Simulation summary

Sc₂Ti₂Sn₂N (scandium titanium tin nitride) (#139) by r2SCAN → net spin moment 0.00 Bohr magnetons per atom